First-principles data

Formula & Case & Method & Remark & Shortest Zn–Rh interatomic distance involving the solute [Å] & Shortest Zn–C interatomic distance involving the solute [Å] & Shortest Zn–Si interatomic distance involving the solute [Å] & q_Bader of the Zn solute [e] & Volume of the Voronoi polyhedron around the Zn solute [Å^3] \\
\hline
Zn at the Rh(111)‖3C-SiC(111) coincidence interface, SiC being Si-terminated & most stable site, one solute atom per 0.75 nm², matched at 4:3 surface cells, rotated by 30°, SiC strained by 0.7% and 0.7% & DFT-r2SCAN & an idealized interface, with no sites tried inside the SiC & 2.62 & 2.84 & 2.92 & 0.51 & 14.2 \\